Calculated properties

According to PET-OMat-S (machine-learned potential), AlCuCo in No. 156 has a mean atomic volume of 12.4 Å3/atom.